Computed values

Formula	Space group	Case	Method	Remark	Result
4H-silicon carbide	-	complex formed by O at an interstitial site and interstitial C, μ_tot(q = +1) = 1 μB, μ_tot(q = 0) = 0 μB	HISS	other motions may carry the capture; such barriers missed their lab check, and real ones can be far lower	Marcus capture barrier (electron capture at charge +1) 0.07 eV
rutile titanium dioxide	P4_2/mnm	Mn-on-Ti substitution, μ_tot(q = +1) = 4 μB, μ_tot(q = 0) = 3 μB	HISS	the same atoms are lower as another defect; depends on the cell's size; from an extrapolated curve; such barriers missed their lab check, and real ones can be far lower	Marcus capture barrier (electron capture at charge +1) 0.73 eV
ordered Hf0.5Zr0.5O2	Pc	Rh-on-Hf substitution, μ_tot(q = -1) = 0 μB, μ_tot(q = -2) = 1 μB	r2SCAN	such barriers missed their lab check, and real ones can be far lower	Marcus capture barrier (electron capture at charge -1) 0.02 eV
α-Al2O3	R-3c	C on O's site, net spin 1 μB at charge +3 and 0 μB at charge +2	HSE06	it has rearranged away from the named sites; such barriers missed their lab check, and real ones can be far lower	Marcus capture barrier (electron capture at charge +3) 2.42 eV; classical capture barrier from the configuration-coordinate curves (hole capture at charge +2) 0.06 eV; Marcus capture barrier (hole capture at charge +2) 0.05 eV
silicon (Si)	-	complex formed by Te at a substitutional site and Bi at a substitutional site, μ_tot(q = +3) = 0 μB, μ_tot(q = +2) = 1 μB	r2SCAN	one charge is never the lowest (negative U); the pair isn't bound at some charges; other motions may carry the capture; one charge would lose its carrier to a band; such barriers missed their lab check, and real ones can be far lower	Marcus capture barrier (electron capture at charge +3) 0.98 eV
monoclinic hafnia	P2_1/c	complex formed by a F-on-O substitution and a Ba-on-Hf substitution, 3-fold Hf-coordinated O site, mean distance 2.08 Å, total magnetic moment 1 μB for q = 0 and 0 μB for q = -1	HISS	one charge is never the lowest (negative U); the host also self-traps holes; such barriers missed their lab check, and real ones can be far lower	Marcus capture barrier (hole capture at charge -1) 0.01 eV
bixbyite indium(III) oxide	Ia-3	complex formed by interstitial O and H at an interstitial site, total spin moment of 0 μB in the +1 charge state and 1 μB in the 0 charge state, with a metastable structure in the +1 charge state	DD-r²SCAN	a lower electronic state was found; one charge is never the lowest (negative U); one vibration describes it poorly; the host also self-traps holes; from an extrapolated curve; such barriers missed their lab check, and real ones can be far lower	Marcus capture barrier (hole capture at charge 0) 0.17 eV